| Crystal | Case | Theory | Workfunction [eV] |
|---|---|---|---|
| MoReTe$_4$ | 2D form | r2SCAN meta-GGA | 4.54 |